- wurtzite gallium antimonide in P6<sub>3</sub>mc, no. 186: PBEsol+D3(BJ) volume 28.1 Å³/atom
- Ca<sub>3</sub>ScCoO<sub>6</sub> in R-3c, no. 167: PBE+U net magnetic moment 0.00 μB/atom
- As2S3, sheet: GGA-PBEsol ionization energy 5.75 eV
- elpasolite cesium sodium indium chloride, +1.6% isotropic strain within the (001) plane: GGA-PBEsol mean electronic relative permittivity 2.931, long-wavelength refractive index (mean over directions) 1.712, birefringence (extraordinary less ordinary index) -0.002
- In<sub>2</sub>SiF<sub>6</sub> in Fm-3m, no. 225: SCAN mean electron effective mass 0.54 m_e
- Sr2ZrPbO6 in Fm-3m: MS2 theoretical smallest direct gap 3.143 eV
- HfSnO<sub>4</sub> in Cmmm, no. 65, uniaxial strain ε = -1.2% along [100]: r²SCAN theoretical band gap 3.15 eV
- InVTe3 in P3m1, -1% biaxial strain in the (0001) plane: PBE+D3(BJ) density of states within about 0.2 eV of the Fermi level 0.641 states/eV per atom, spin polarisation near the Fermi level 93.96 %, largest spin moment on one atom 1.951 μB, energy relative to the unstrained cell 1.585 meV/atom, mean in-plane stress, positive in tension -0.775 GPa